Calculated properties

| compound | space group | system | functional | E_f [eV] |
|---|---|---|---|---|
| As2 In3 Sb1 | No. 186 | neutral Va_Sb, 36-atom supercell, referenced to the pure elements | PBEsol | 1.72 |